Within DFT (PBEsol), tetragonal ordered CaGe0.5Si0.5N2 [I-4, tetragonal] is found to have a m_h* (harmonic average over directions) of 0.968 m_e, an isotropic shear modulus μ (Hill approximation) of 65.39 GPa, a Hill-averaged Young's modulus of 168.2 GPa, a stiffness matrix element C11 of 324.1 GPa and a stiffness matrix element C12 of 74.46 GPa.
trigonal TiNi2Al3 [P-3m1, trigonal] (in the CoNi2Al3 lattice) was studied in DFT (r2SCAN), where its (ρλ)_c equals 8.612 10⁻¹⁶ Ω m².
Within hybrid DFT (HSE06), tetragonal ZrNbGe2Sb2 [P4mm, tetragonal] is found to have a compression modulus of 123 GPa.
Bi2Sb4O8Se [P-1] was studied in MACE-MPA-0 (machine-learned potential), where its formation energy from the elements equals -1.31 eV atom⁻¹.
cubic Pb2MnTeO6 [Fm-3m, cubic] was studied in PBEsol+U (remark: not the ground state; doubtful), where its m_h* (harmonic average over directions) equals 0.666 m_e.
ilmenite-type ZnTiO3 (ε_[0001] = +2.25%, uniaxial) was studied in MS-B86bl, where its calculated band gap equals 3.28 eV. In the lab, unstrained ZnTiO3 (R-3) shows a band gap of 3.1 eV.
Within PET-OMat-S (machine-learned potential), MgNi2In [P63/mmc] is found to have a Debye temperature derived from elastic moduli of 327.9 K.
Within hybrid DFT (HSE06), orthorhombic Hf2Zr4TiVN4 [Imm2, orthorhombic] is found to have an average DOS within approximately ±0.4 eV of the Fermi level of 0.360 states/eV per atom.